Computed values

Compound	Case	Method	Remark	⁶⁷Zn quadrupole coupling C_Q (eQV_zz/h) [MHz]	η (EFG)
a-InGaZnO4 (low density, 5.53 g/cc)	Zn atom (bonded to 3 O; to 4 O without the defect; 2.45 Å from the defect) at an O vacancy (charge 0; the missing O was bonded to 2 Ga and 3 Zn; nearest metals Zn at 1.7 Å, Ga at 1.7 Å, Ga at 2.3 Å, Zn at 2.4 Å and Zn at 2.5 Å)	r²SCAN	such values missed their lab check; a learned potential made the glass	-48.9	0.82